Computed values

- Mg3Cd3P4 [P-42m]: PET-OMat-S (machine-learned potential) minimum optical phonon frequency ω_min at the Γ point (imaginary modes negative) -68.77 cm⁻¹
- PbSnNCl [R3m]: DFT (PBEsol) electronic density of states near the Fermi level (within about 0.2 eV) 0.205 states/eV per atom